Computed values

compound & system & method & remark & ¹¹⁵In quadrupole coupling C_Q (eQV_zz/h) [MHz] \\
\hline
amorphous InGaZnO4 & In atom (bonded to 4 O; to 5 O without the defect; 2.59 Å from the defect) at an O vacancy (charge 0; the missing O was bonded to 2 In and 2 Ga; nearest metals In at 1.6 Å, Ga at 2.0 Å, Ga at 2.4 Å, In at 2.6 Å and Zn at 2.9 Å) & LAK on r2SCAN geometries & such values missed their lab check, which had only other elements; a learned potential made the glass & 132 \\